Simulation summary

(101) face of alpha-cristobalite SiO<sub>2</sub> carrying 4.9 hydroxyls per square nanometre as single silanols, surface O atom (bonded to H and Si, and to Al of the adsorbate; donating an H bond to O; level with the adsorbate-free surface's top heavy atom) beside intact adsorbed Al2Cl6, areal coverage of 0.61 per square nanometer by r2SCAN+rVV10 (remark: partly dissociated, with a bond stretched by over 18%; at best metastable, as a reacted form is lower) → bond distance R(O–H) 0.99 Å, bond distance R(O–Si) 1.71 Å, substrate–adsorbate bond distance d(O–Al) 1.86 Å, H···O distance of the donated hydrogen bond 2.08 Å